When a (110) slab of FeCo$_{2}$Al$_{3}$ [P4/mmm] (slab thickness = 4.0 Å) is calculated with HSE06, the density of states within about 0.2 eV of the Fermi level is 0.238 states/eV per atom, the spin polarisation near the Fermi level is 19.05 % and the largest spin moment on one atom is 2.860 μB.
When Mo$_{3}$MnAl$_{2}$C$_{2}$ [P3m1] is calculated with HSE06, the density of states within about 0.2 eV of the Fermi level is 0.312 states/eV per atom, the spin polarisation near the Fermi level is 15.72 % and the largest spin moment on one atom is 2.809 μB.
We ran HSE06 on a (100) slab of MoPd$_{7}$ [I4/mmm] (slab thickness = 7.8 Å) and found that its density of states within about 0.2 eV of the Fermi level is 0.469 states/eV per atom.
We ran PBEsol on a (11$\bar{2}$0) slab of Pd$_{2}$NiAu [R$\bar{3}$m] (slab thickness = 4.1 Å) and found that its density of states within about 0.2 eV of the Fermi level is 1.381 states/eV per atom, its spin polarisation near the Fermi level is -68.24 % and its largest spin moment on one atom is 0.968 μB.